First-principles data

cleavage of the PClBr–Cl bond in gas-phase PCl2Br by ωB97M-V//ωB97X-D3(BJ) (remark: not checked against measurements) -> bond strength (BDE, 0 K) 3.29 eV
CH3CF=CH2 → CH3CCH2 + F (gas phase), parent molecule: 2-fluoropropene by ωB97M-V//ωB97X-D3(BJ) (remark: not checked against measurements) -> bond strength (BDE, 0 K) 5.38 eV
cleavage of the HfH–Cl bond in gas-phase HfHCl by r²SCAN-D4//ωB97X-D3(BJ) (remark: not checked against measurements) -> bond strength (BDE, 0 K) 5.32 eV
loss of NH3 from SnCl4(NH3) to give SnCl4 in the gas phase by PBE0-D3(BJ)//ωB97X-D3(BJ) (remark: not checked against measurements) -> bond strength (BDE, 0 K) 0.63 eV
gas-phase dissociation InMe3(NH3) → InMe3 + NH3 by B2GP-PLYP-D3(BJ)//ωB97X-D3(BJ) (remark: not checked against measurements) -> bond strength (BDE, 0 K) 0.63 eV
gas-phase dissociation Ru(CO)(CNMe) → Ru(CNMe) + CO, CNMe: methyl isocyanide by ωB97M-V//ωB97X-D3(BJ) (remark: not checked against measurements; unsure, as CCSD(T) disagrees; a ground state's spin is unsure) -> bond strength (BDE, 0 K) 1.67 eV
the gas-phase dissociation Zr(SiCl3)Cl3 → ZrCl3 + SiCl3 by ωB97M-V//ωB97X-D3(BJ) (remark: not checked against measurements) -> bond strength (BDE, 0 K) 2.45 eV
gas-phase dissociation guan → (CH3)2NC(N)NCH(CH3)2 + iPr, parent molecule: the neutral radical of the N,N'-diisopropyl-2-dimethylamidoguanidinato ligand by ωB97M-V//ωB97X-D3(BJ) (remark: not checked against measurements) -> bond strength (BDE, 0 K) 3.09 eV
the gas-phase dissociation GaCl(NMe3) → GaCl + NMe3 by B2GP-PLYP-D3(BJ)//ωB97X-D3(BJ) (remark: not checked against measurements) -> bond strength (BDE, 0 K) 0.64 eV
gas-phase dissociation IrMeF3 → IrF3 + CH3 by r²SCAN-D4//ωB97X-D3(BJ) (remark: not checked against measurements; a ground state's spin is unsure) -> bond strength (BDE, 0 K) 2.31 eV
gas-phase dissociation CH2NHMe → CH2=NH + CH3, parent molecule: methylaminomethyl radical by r²SCAN-D4//ωB97X-D3(BJ) (remark: not checked against measurements) -> bond strength (BDE, 0 K) 0.90 eV
the gas-phase dissociation TiCl4(NMe3) → TiCl4 + NMe3 by PBE0-D3(BJ)//ωB97X-D3(BJ) (remark: not checked against measurements) -> bond strength (BDE, 0 K) 0.70 eV